- ordered InSe0.75S0.25 in P3m1: B3LYP calculated smallest direct gap 1.478 eV
- Cu2Ni in Fm-3m: RPBE lowest optical phonon at the zone centre (negative if imaginary) 165.6 cm⁻¹
- ScPbPBr2 in P-6m2, at 4.5 GPa: r2SCAN+rVV10 change in volume -15.72 %
- Pd5La in P6/mmm, on the lattice of LaCo5: RPBE density of states within about 0.2 eV of the Fermi level 0.625 states/eV per atom
- WSSe in P-6m2: vdW-DF-cx mean electron mass 0.44 m_e
- MoHfN2 in P-3m1, -3% biaxial strain in the (10-10) plane: DFT (PBE) lattice constant c 5.621 Å, density 11.85 g/cm³, mean distance to the nearest neighbour 2.200 Å, shortest distance from N to its first shell of neighbours 2.192 Å, longest distance from N to its first shell of neighbours 2.232 Å, strain normal to the (10-10) plane 2.363 %
- RbSbV2O7 in P2/c: PBE+U energy of formation -2.23 eV/atom
- NbTaNa2O6 in P4/m: DFT (PBE) density 5.642 g/cm³, mean distance to the nearest neighbour 2.103 Å, lattice constant a 5.542 Å, lattice constant c 3.985 Å, mean distance from the Na site to its 4 nearest neighbours 2.548 Å
- Cu4Pt in Immm, +2.4% biaxial strain in the (001) plane: DFT (PBEsol) lattice constant a 2.728 Å, lattice constant b 3.605 Å, lattice constant c 12.71 Å, density 11.94 g/cm³, mean distance to the nearest neighbour 2.478 Å, shortest distance from Pt to its first shell of neighbours 2.573 Å
- TiNb2HfO8 in Pm, at 4 GPa: r2SCAN meta-GGA density of states within about 0.4 eV of the Fermi level 0.426 states/eV per atom
- SrSi2 in R-3m, on the lattice of CaSi2: DFT (PBEsol) mean distance to the nearest neighbour 2.618 Å, mean distance from the Sr site to its 8 nearest neighbours 3.076 Å
- Bi2Te2S, two-dimensional structure, +2% biaxial strain in its plane: PBE+D4 electron affinity 4.72 eV
- AlMo4S8 in F-43m, at 4.5 GPa: AM05 density of states within about 0.4 eV of the Fermi level 0.509 states/eV per atom
- Ni3Fe2Mn in P4/mmm, +0.8% biaxial strain in the (001) plane: DFT (PBEsol) density of states within about 0.2 eV of the Fermi level 1.023 states/eV per atom, spin polarisation near the Fermi level 19.48 %, largest spin moment on one atom 2.397 μB
- ordered In0.5Ga0.5N in Cm: DFT (PBE) volume 13.8 Å³/atom
- SbB3N4 in Pmm2: DFT-LDA density of states within about 0.2 eV of the Fermi level 0.204 states/eV per atom